C13H18N2O2S (P-1) / r2SCAN+rVV10 shifted to the HSE06 gap / E_onset (direct absorption, α = 1/μm): 4.68 eV / calculated offset of the absorption onset above the band gap: 0.05 eV / E_onset (direct absorption, α = 10/μm): 4.83 eV / optical absorption coefficient for vertical transitions at a wavelength of 589 nm: 0.00 per μm / ideal solar conversion efficiency of a 0.5 micron thick PV cell without phonon-assisted absorption: 0.0 %